Calculated properties

formula, space group, system, theory, remark, result
tetragonal YGa6, P4/nbm, "neutral gallium interstitial (Ga_i), gallium-rich, 28 atoms/cell", LDA, doubtful: it includes the strain energy of another functional's geometry, formation enthalpy 0.78 eV
Y2SiSe, R-3m, "(11-20) surface, 6.1 Å film", r²SCAN, -, work function 3.65 eV
(110)-oriented cubic MnNi2Zn surface, Fm-3m, t_film = 4.0 Å, GGA-PBEsol, -, surface energy σ 1.93 J/m^2
GeSi5, Pmn21, -, HSEsol, -, "calculated direct gap E_g,dir 1.140 eV"